Within GGA-PBEsol, AuCuTlRbI₄ (C2) (-0.5% uniaxial deformation along [100]) (remark: without LO-TO splitting) is found to have a highest-frequency Γ mode without LO–TO splitting of 248 cm⁻¹. Within GGA-PBEsol, NiSiGe (Pmn2₁) is found to have a volume of 14 Å³/atom. InAg₄Y₃Se₈ (C2/m) was studied in r²SCAN, where its average electron effective mass equals 0.28 m0. Hf2TaCN (R3m) (on the lattice of Hf2ZrCN) was studied in HISS, where its density of electronic states g(E) within roughly 0.2 eV on either side of the Fermi level equals 0.175 states/eV per atom. YInGaAlP4 (Pm) was studied in GGA-PBEsol, where its hole conductivity effective mass (directional harmonic mean) equals 0.842 m0. Within HSE, ZnRu₃ (P6̄m2) is found to have a calculated E_g of 0.0 eV. SrRuO3 (Imma) was studied in DFT-LDA, where its magnetic moment equals 0.3 Bohr magnetons per atom. Experiment gives SrRuO3 (orthorhombic perovskite, Pnma) a saturation moment per atom of 0.28 μB. Al₃CuP₂S₂ (P4̄m2) was studied in PET-OMat-S (machine-learned potential) (remark: without LO-TO splitting), where its highest-frequency Γ mode without LO–TO splitting equals 468 cm⁻¹.